DFT results

Q: What does DFT-HSE06 give for HfZr2SiO8 (I-42m) (remark: doubtful: it includes the strain energy of another functional's geometry)?
A: The energy of mixing from Zr3SiO8 and Hf3SiO8 in the I-42m structure is 0.812 meV/atom.